Simulation summary

formula, space group, case, method, remark, work function [eV], experiment
(001)-oriented cubic hafnium phosphide surface, Fm-3m, 7.9 Å slab, PBE, -, 3.65, -
monoclinic VSnS4, P2/m, "2D slab, 3L", PBE+D3(BJ), -, 5.99, -
C49 TiSi2, Cmcm, "(100) surface, 7.0 Å film", PBEsol, -, 4.34, TiSi2 (Fddd): work function 3.95 eV
(100)-oriented ε-Ag3Sn surface, -, 9.6 Å slab, r²SCAN, -, 4.46, -
Ti3CN2, Immm, "(001) surface, 9.0 Å film", WC, -, 2.74, -
(100)-oriented tetragonal TaSiAs surface, P4/nmm, 7.0 Å slab, PBEsol, -, 4.57, -
NiCu, C2/m, "(110) surface, 9.6 Å film", PBE, -, 4.43, -
(001)-oriented monoclinic Ni2GeSi surface, P2_1/m, 5.8 Å slab, LDA, -, 4.60, -
rock-salt ZrN, Fm-3m, "(001) surface, 15.9 Å film", PBEsol, -, 2.37, ZrN (Fm-3m): work function 3.9 eV
(001)-oriented orthorhombic LaGa2 surface, Imma, 4.2 Å slab, optB86b-vdW, -, 3.11, -
(11-20)-oriented rhombohedral AlBNSb surface, R3m, 10.2 Å slab, LDA, -, 4.29, -
(010)-oriented monoclinic GaAlSb2 surface, Cm, 5.6 Å slab, PBE, -, 4.34, -
(010)-oriented orthorhombic CaZrSi2 surface, Amm2, 10.2 Å slab, r²SCAN, -, 3.65, -
(10-10)-oriented trigonal TiMoN2 surface, P-3m1, 7.4 Å slab, PBEsol, -, 4.32, -
monoclinic TiSnSe4, C2/m, "2D slab, 1L", PBE+D3(BJ), -, 5.71, -
(100)-oriented tetragonal Pb5S4Se surface, I4/mmm, 6.3 Å slab, LDA, -, 4.57, -
(11-20)-oriented trigonal Nb2CN surface, P3m1, 8.3 Å slab, PBE, -, 3.84, -
(111)-oriented gold surface, -, 16.5 Å slab, PBE, -, 5.04, "work function 5.3 eV (single crystal, (111) face)"
Au2CuSn3, P-3m1, "(10-10) surface, 3.7 Å film", PBEsol, -, 4.42, -
TaMoSe4, -, "As substituting for Se (next to 1 Mo and 2 Ta) in a sheet, on 1 of 24 sublattice sites", PBE, -, 5.39, -
Sn3Ge2, P4/mbm, "(100) surface, 4.0 Å film", PBE, -, 4.45, -
(110)-oriented delta′-dititanium nitride surface, -, 7.3 Å slab, PBEsol, -, 3.37, -
Ce2NAs, -, "thin (11-20)-oriented layer, slab thickness of about 8 Å, indexed in the ordered cell, Ce atoms nearest the surface replaced with La", PBEsol, -, 2.42, -
(100)-oriented monoclinic ZrTiGe2Si2 surface, C2, 4.4 Å slab, r²SCAN, -, 4.11, -
(100)-oriented alpha-ThSi2-type lanthanum disilicide surface, -, 4.3 Å slab, PBE, -, 3.01, -
(0001)-oriented trigonal CoNi2 surface, P-3m1, 12.0 Å slab, LDA, -, 4.99, -
Sr2MnO4, I4/mmm, "(001) surface, 12.5 Å film", PBE, not the ground state; doubtful, 3.35, -
(110)-oriented titanium nitride surface, -, 9.0 Å slab, LDA, -, 3.16, TiN (Fm-3m): work function 3.74 eV (approximate value)
NaAu2CdGe2, Imm2, "(100) surface, 8.6 Å film", PBE, -, 3.94, -
MnPt3, -, "thin (111)-oriented layer, around 9 angstroms thick, outermost manganese swapped out for tantalum", r²SCAN, -, 5.55, -
IrCuAl2, -, "thin (110)-oriented layer, around 8 angstroms thick, outermost aluminum swapped out for gallium", PBE, -, 4.70, -
(010)-oriented orthorhombic TiMoCu2 surface, Pmn2_1, 9.6 Å slab, vdW-DF, -, 3.79, -